{"compound": "gas-phase reaction La(NMe2)3 + NH3 → La(NH2)(NMe2)2 + HNMe2", "method": "ωB97M-V//PBE0-D3(BJ) in PySCF", "remark": "not checked against measurements; the saddle lies below the separated products; the reactants first form a complex; the barrier from the reactants' complex may be much higher", "activation enthalpy at 298 K (one step, from separated reactants) [kJ/mol]": -42.7}
{"compound": "gas-phase reaction Al(CH3)3 + Si(OH)(NH2)3 → Al(OSi(NH2)3)(CH3)2 + CH4", "system": "second reactant: a molecular model of a silanol on nitride; surface modeled: silicon nitride", "method": "PBE0-D3(BJ)//ωB97X-D3(BJ)", "remark": "not checked against measurements", "activation enthalpy at 298 K (from separated reactants, singlet path) [kJ/mol]": -41.3}
{"compound": "the gas-phase reaction Zn(iBu)Cl → ZnHCl + Me2C=CH2", "method": "r2SCAN-D4//PBE0-D3(BJ)", "remark": "not checked against measurements", "activation enthalpy at 298 K (one step) [kJ/mol]": 181.8}
{"compound": "gas-phase reaction Hf(NMe2)3(NEtMe) → Hf(NHMe)(NMe2)3 + C2H4", "method": "CCSD(T)//PBE0-D3(BJ)", "remark": "not checked against measurements", "activation enthalpy at 298 K (one step) [kJ/mol]": 276.0}
{"compound": "gas-phase reaction AsH2(NiPr2) → AsH2(NHiPr) + propene", "method": "r2SCAN-D4//PBE0-D3(BJ)", "remark": "not checked against measurements", "activation enthalpy at 298 K (one step) [kJ/mol]": 245.1}
{"compound": "gas-phase reaction Si(OEt)4 + H2S → Si(OEt)3(SH) + EtOH", "method": "ωB97M-V//PBE0-D3(BJ)", "remark": "not checked against measurements; the barrier from the reactants' complex may be much higher", "activation enthalpy at 298 K (one step, from separated reactants) [kJ/mol]": 121.1, "Gibbs energy of activation at 298 K and 1 bar (one step, from separated reactants) [kJ/mol]": 171, "Gibbs energy of activation at 500 K and 1 bar (one step, from separated reactants) [kJ/mol]": 205, "Gibbs energy of activation at 700 K and 1 bar (one step, from separated reactants) [kJ/mol]": 238}
{"compound": "the gas-phase reaction Nb(N(CH3)2)5 → NbH(N(CH3)2)4 + CH3NCH2", "method": "ωB97M(2)//PBE0-D3(BJ)", "remark": "the same calculation in ωB97M-V missed its lab check on main-group barriers; the saddle lies below the separated products", "activation enthalpy at 298 K (one step) [kJ/mol]": 149.2}
{"compound": "gas-phase reaction HCl + Si(OH)(OSiH3)3 → H2O + SiCl(OSiH3)3", "system": "second reactant: a molecular model of a lone silanol; surface modeled: silica", "method": "PW6B95-D3(BJ)//ωB97X-D3(BJ)", "remark": "not checked against measurements", "activation enthalpy at 298 K (from separated reactants, singlet path) [kJ/mol]": 74.5}
{"compound": "gas-phase reaction Rh(iPr-amd)(chd) + NH3 → Rh(NH2)(chd) + HiPr-amd", "system": "chd: 1,3-cyclohexadiene, iPr-amd: N,N'-diisopropylacetamidinato", "method": "ωB97M-V//PBE0-D3(BJ)", "remark": "not checked against measurements; the saddle lies below the separated products; the barrier from the reactants' complex may be much higher", "activation enthalpy at 298 K (one step, from separated reactants) [kJ/mol]": 12.2, "Gibbs energy of activation at 298 K and 1 bar (one step, from separated reactants) [kJ/mol]": 64, "Gibbs energy of activation at 500 K and 1 bar (one step, from separated reactants) [kJ/mol]": 98, "Gibbs energy of activation at 700 K and 1 bar (one step, from separated reactants) [kJ/mol]": 131}
{"compound": "gas-phase reaction SiHMe3 + HF → SiMe3F + H2", "method": "PBE0-D3(BJ)", "remark": "not checked against measurements; the barrier from the reactants' complex may be much higher", "activation enthalpy at 298 K (one step, from separated reactants) [kJ/mol]": 109.0, "activation entropy at 298 K and 1 bar (one step, from separated reactants) [J/(mol K)]": -133}
{"compound": "gas-phase reaction Zr(N(CH3)2)4 → Zr(CH3NCH2)(N(CH3)2)2 + HN(CH3)2", "method": "ωB97M(2)//PBE0-D3(BJ)", "remark": "the same calculation in ωB97M-V missed its lab check on main-group barriers; the saddle lies below the separated products", "activation enthalpy at 298 K (one step) [kJ/mol]": 149.2}
{"compound": "gas-phase reaction WO2I2 + SiH4 → WO2HI + SiH3I", "method": "ωB97M(2)//PBE0-D3(BJ)", "remark": "not checked against measurements", "activation enthalpy at 298 K (one step, from separated reactants) [kJ/mol]": 114.7}
{"compound": "gas-phase reaction Si(CH3)3(N(C(CH3)(NCH3))(CH3)) → Si(CH2)(CH3)(N(C(CH3)(NCH3))(CH3)) + CH4", "method": "ωB97M-V//PBE0-D3(BJ)", "remark": "this method missed its lab check on main-group barriers", "activation enthalpy at 298 K (one step) [kJ/mol]": 325.5}
{"compound": "gas-phase abstraction MoH2Cp2 + NH2 → MoHCp2 + NH3", "method": "ωB97M-V//ωB97X-D3(BJ)", "remark": "this method missed its lab check on activation energies", "activation enthalpy at 298 K (from separated reactants, doublet path) [kJ/mol]": -7.9}
{"compound": "gas-phase oxidative addition Rh(MeCp) + H2O → RhH(MeCp)(OH)", "method": "PW6B95-D3(BJ)//ωB97X-D3(BJ)", "remark": "the same calculation in ωB97M-V missed its lab check on activation energies", "activation enthalpy at 298 K (from separated reactants, triplet path) [kJ/mol]": 45.5}
{"compound": "gas-phase ligand exchange between SiCl(CH3)3 and AlH3 to form SiHCl(CH3)2 and AlH2(CH3)", "method": "PW6B95-D3(BJ)//ωB97X-D3(BJ)", "remark": "not checked against measurements", "activation enthalpy at 298 K (from separated reactants, singlet path) [kJ/mol]": 81.4}